DFT results

We ran r²SCAN on MgHF (Pmn21, orthorhombic) (remark: doubtful) and found that its CBM effective mass is 0.75 m₀.
We ran r²SCAN on Sn2Zn2SeTe3 (P3m1, trigonal) and found that its CBM effective mass is 0.37 m₀.
When C2H12N12O4 (C2/c, monoclinic) (at 3 GPa) is calculated with TASK, the CBM effective mass is 7.90 m₀.
When B4P3As (R3m, rhombohedral) is calculated with r²SCAN, the CBM effective mass is 0.30 m₀.
We ran r²SCAN on BaCaAl4Se4Te4 (C222, orthorhombic) (+1.5% uniaxial strain along [010], other dimensions held) and found that its CBM effective mass is 0.46 m₀.
When Ba3As2O8 (R-3m, rhombohedral) is calculated with GGA-PBEsol, the CBM effective mass is 0.42 m₀.
We ran mTASK on LuF3 (Pmmn, orthorhombic) and found that its CBM effective mass is 2.93 m₀.
When C4H9Cl2F3O3PSeSb (P21/c, monoclinic) is calculated with r2SCAN+D3(BJ), the CBM effective mass is 2.26 m₀.
When Mg3TeSe2 (Immm) (+2% biaxial strain in the (010) plane, other dimensions held) is calculated with GGA-PBEsol, the CBM effective mass is 0.25 m₀.
We ran r2SCAN+D3(BJ) on C22H12S2 (P21, monoclinic) (at 4 GPa) (remark: doubtful) and found that its CBM effective mass is 1.50 m₀.
We ran HSE06+D3(BJ) on C8H20Cl4Se2Sn (P21/c) (at 2 GPa) and found that its CBM effective mass is 1.95 m₀.
We ran r²SCAN on NaCu2VTe4 (P-42m, tetragonal) and found that its CBM effective mass is 2.01 m₀.
We ran PBEsol+D3(BJ) on C12H24N2Te2 (P-1, triclinic) and found that its CBM effective mass is 2.81 m₀.
When Cd3HgSeS3 (Ima2, orthorhombic) is calculated with GGA-PBEsol, the CBM effective mass is 0.05 m₀.
We ran LDA on NaLiBeGeSe4 (I-4, tetragonal) and found that its CBM effective mass is 0.60 m₀.
When Sc2Al3BN6 (R3, rhombohedral) (+3% biaxial strain in the (0001) plane, other dimensions held) is calculated with HSE, the CBM effective mass is 1.39 m₀.